Simulation summary

## Si (Fd-3m), Sn_Si at the (111) intrinsic stacking fault, q = 0, with respect to the same defect in the bulk
PBEsol on rescaled r2SCAN geometries (VASP) results
remark: not checked against measurements
site energy at 0.4 Å from the fault center (hexagonal stacking): -0.062 eV
site energy at 2.8 Å from the fault center (hexagonal stacking): -0.046 eV

## AlCl/Cu(111), surface cell area 0.9 nm²
RPBE//rev-vdW-DF2 results
remark: not checked against measurements; the surface itself rearranges; at best metastable in rev-vdW-DF2
mean adsorption energy (per adsorbate, negative for favorable adsorption) at a surface density of 13.3 nm⁻²: -1.09 eV

## surface decomposition of MoOCl* to MoO* + Cl* on the Si termination of Mo<sub>5</sub>Si<sub>3</sub>(110)
rev-vdW-DF2 results
remark: this method puts whole depositions too far uphill
reaction energy with each species adsorbed separately: 0.12 eV

## Si<sub>4</sub>O<sub>5</sub>N<sub>2</sub> in the amorphous state, reaction Si-O + HF → Si-F + H-O of one molecule with one Si-O bond, minimum over the sampled bonds of this type
rev-vdW-DF2 on r2SCAN+rVV10 geometries results
remark: the same calculation in r2SCAN+rVV10 missed its lab check on reaction energies; a learned potential made the glass; the attacked bond doesn't fully break
reaction energy ΔE referenced to the isolated molecule and the bare glass, negative if favorable: -1.28 eV

## low-density non-crystalline InGaZnO<sub>4</sub> (mass density 4.75 g/cm³), Ga atom (bonded to 4 O; 3.02 Å from the defect) at an O vacancy (charge 0; the missing O was bonded to 2 In and 1 Zn; nearest metals Zn at 1.6 Å, In at 1.9 Å, In at 2.5 Å, Ga at 3.0 Å and Ga at 3.5 Å)
r2SCAN results
remark: such values missed their lab check; a learned potential made the glass
⁷¹Ga quadrupolar coupling constant C_Q: -17.7 MHz
EFG asymmetry parameter η: 0.66

## gaseous IrMe3, name: trimethyliridium
ωB97M-V//ωB97X-D3(BJ) results
remark: not checked against measurements; spin-contaminated
anion vertical detachment energy: 1.66 eV

## amorphous SiO2 with 4.1 OH per nm², trichloro(cyclopentadienyl)hafnium adsorbed on a full inhibitor layer of bis(dimethylamino)dimethylsilane (bound by SiMe2(NMe2)2 + H* → SiC4H12N* + C2H7N; 2.1 per nm²), less one molecule per cell,, 1.45 nm² cell
r2SCAN+rVV10 results
remark: not checked against measurements; one patch of a glass that a learned potential made; the reference layer relaxed to a lower form; the slab has a lower form
non-dissociative adsorption energy (negative if bound): -0.71 eV

## amorphous indium zinc oxide with an atomic In:Zn ratio of 1:2, Zn atom (bonded to 3 O; 3.29 Å from the defect) at an O vacancy holding two H (charge +2; as one H on metal and a hydroxyl; the missing O was bonded to 2 In and 2 Zn; nearest metals Zn at 2.0 Å, In at 2.1 Å, In at 2.6 Å, Zn at 3.0 Å and Zn at 3.0 Å)
LAK on r2SCAN geometries results
remark: such values missed their lab check; a learned potential made the glass
⁶⁷Zn quadrupolar coupling constant C_Q: 54.2 MHz

## clean (100)-oriented TiN surface, MoO2Cl2 adsorbed on a full inhibitor layer of butanal (bound by butanal → C4H7O* + ½ H2; 5.6 per nm²), 1.78 nm² slab cell, gas phase at 10 Pa
transition-state theory on r2SCAN+rVV10 results
remark: not checked against measurements; it binds more strongly between the inhibitors; rates may be too high at low temperature; with estimated vibrations
log10 θ<sub>eq</sub> of the intact molecule at 400 °C, neglecting reactions: -8.9

## LuPd2Ge (Pnma), axes c < b < a
r2SCAN results
a: 7.206 Å
length of lattice vector b: 7.089 Å
length of lattice vector c: 5.510 Å

## wurtzite GaN (P63mc), As on N's site, net spin 1 μB at charge +1 and 0 μB at charge 0
HISS results
remark: such values missed their lab check
relaxation energy in charge state +1, from the equilibrium geometry of charge state 0: 0.50 eV
dimensionless Huang–Rhys coupling constant S for the defect relaxing in charge state +1 from its charge 0 geometry: 11
effective vibrational energy ħΩ of the charge +1 state along the +1/0 configuration coordinate: 36 meV
relaxation energy in charge state 0, from the equilibrium geometry of charge state +1: 0.59 eV
dimensionless Huang–Rhys coupling constant S for the defect relaxing in charge state 0 from its charge +1 geometry: 12
effective vibrational energy ħΩ of the charge 0 state along the +1/0 configuration coordinate: 43 meV

## gaseous PH2(SiMe3), name: (trimethylsilyl)phosphine
ωB97M-V//ωB97X-D3(BJ) results
proportion of P 3p character in the vertically ionised molecular orbital: 71 %
proportion of C 2p character in the vertically ionised molecular orbital: 9 %
proportion of Si 3p character in the vertically ionised molecular orbital: 8 %
proportion of P 3s character in the vertically ionised molecular orbital: 7 %
RMS radius of the orbital vacated by vertical ionization: 1.8 Å

## HF-mediated Si–Ge bond scission in the SiGe model cluster Si(GeH<sub>3</sub>)(OH)<sub>2</sub>-GeH<sub>3</sub> in water, explicit solvation by 3 further H2O, 1 mol dm⁻³ etchant, by an associative mechanism
r2SCAN-D4/SMD//B3LYP-D4 results
remark: this method missed its lab check
ΔG(separated reactants → reactant complex) at 25 °C: 15.3 kJ/mol
ΔG(separated reactants → TS1) for Si-F formation with 2 H transfers at 25 °C: 45.7 kJ/mol
ΔG of the first intermediate (adduct) vs. separated reactants at 25 °C: 40.5 kJ/mol
Gibbs free energy of the second intermediate (bond cleaved, new group on the central atom) relative to the separated reactants at 25 °C: 28.5 kJ/mol
ΔG(separated reactants → product complex) at 25 °C: -94.3 kJ/mol

## gas-phase dissociative electron attachment e⁻ + Ti(OEt)4 → Ti(OEt)3 + OEt⁻
B2GP-PLYP-D3(BJ)//ωB97X-D3(BJ) results
remark: not checked against measurements
thermochemical threshold at 0 K: 2.58 eV

## m-Hf<sub>0.25</sub>Zr<sub>0.75</sub>O<sub>2</sub> (space group P21/c) with uncompensated oxygen vacancies at 6.25% of oxygen sites, zero pressure, one Zr<sub>24</sub>Hf<sub>8</sub>O<sub>60</sub> SQS
r2SCAN+rVV10 results
remark: not checked against measurements
average clamped static dielectric constant: 19.9
orientationally averaged ε<sub>∞</sub>: 5.95
lowest eigenvalue of the clamped static dielectric tensor: 16.2
intermediate principal component of the static permittivity tensor (clamped): 20.9
largest principal static dielectric constant at fixed strain: 22.8

## gas-phase dissociative ionization e⁻ + GaMe(O2CH) → Ga(O2CH) + CH3⁺ + 2 e⁻
CCSD(T)//ωB97X-D3(BJ) results
remark: not checked against measurements
thermochemical threshold at 0 K: 10.84 eV

## bare Pt(111), bis(cyclopentadienyl)dihydridomolybdenum adsorbed, 1.07 nm² cell
transition-state theory on optB88-vdW//r2SCAN+rVV10 results
remark: not checked against measurements; its electronic state is in doubt; the adsorbed molecule has a nearly broken bond
Arrhenius activation energy for molecular desorption (250 °C): 2.75 eV
log10 of the molecular desorption rate constant in s⁻¹ at 150 °C: -13.7
log10 of the molecular desorption rate constant in s⁻¹ at 250 °C: -7.4
log10 of the molecular desorption rate constant in s⁻¹ at 350 °C: -3.2
log10 of the molecular desorption rate constant in s⁻¹ at 450 °C: -0.2

## bare Ru(0001), reaction RuO4 → RuO3* + O* at a full inhibitor layer of pivalic acid (bound by tBuCOOH → C5H9O2* + ½ H2; 3.8 per nm²), less one molecule per cell,, 1.57 nm² cell
optB88-vdW//r2SCAN+rVV10 results
remark: not checked against measurements; an unconfirmed saddle; other bonds change too
saddle-point energy relative to the isolated reactants: -4.57 eV
shift of the transition-state energy by the inhibitor, inhibited less uninhibited surface, each at its best site: -0.01 eV

## adsorbed cyclic CCHCHCHCH on the CoSi<sub>2</sub>(110) surface exposing both Co and Si
r2SCAN+rVV10//rev-vdW-DF2 results
remark: the same calculation in rev-vdW-DF2 missed its lab check
energy of formation from CH<sub>4</sub>(g) and H<sub>2</sub>(g): 6.15 eV

## 4H-SiC (P63mc), Mo on C's site, 4H polytype, hexagonal (h) C site, neutral, Mo relaxed off the site, like an interstitial beside a vacancy, 1e20 defects/cm³, averaged over directions
HSE06 (partly with r2SCAN force constants) + T-matrix and Boltzmann transport results
remark: the same calculation in r2SCAN missed its lab check; from a small supercell, whose images affect the defect strongly
drop in κ<sub>lat</sub> at T = 300 K: 69 %
defect-induced thermal resistivity at 300 K: 4.8 m K/kW

## gaseous Y(SH), name: (sulfanyl)yttrium
ωB97M-V without VV10//ωB97X-D3(BJ) results
molecular dipole moment: 2.68 D

## hexagonal BN, Hf<sub>B</sub> center
DD-RSH-CAM results
remark: this method missed its lab check on levels
FWHM at 300 K of the luminescence from hole capture by a centre of charge 0: 0.77 eV

## polar orthorhombic (Pca21) ZrO2 with Be on 9.38% of the cation sites and compensating vacancies on 4.69% of the O sites, stress-free, one quasi-random Zr29Be3O61 cell
HSE06 results
remark: not checked against measurements; a more distorted form of the stress-free polar phase is lower
orientationally averaged ε<sub>∞</sub>: 4.43

## hydroxylated bixbyite Y2O3(111), with 3.1 bridging OH per nm², after adsorbing 3.1 HF per nm², 1.94 nm² cell
r2SCAN+rVV10 results
remark: a rebuilt layer, which a real surface needn't reach
mean net atomic charge (Bader) before modification, surface Y that gains 1 added F neighbors: 2.21 e
avg. Bader partial charge, surface Y carrying 1 added F, after modification: 2.25 e
avg. Y-O back bond length, surface before modification, intact bonds, surface Y with 1 added F: 2.301 Å
final mean length of surviving Y–O back bonds at surface Y coordinated by 1 added F: 2.333 Å